Simulation summary

crystal	space group	method	average electron effective mass [m0]
RbAuC2	P4/mmm, no. 123	DFT (r2SCAN)	0.45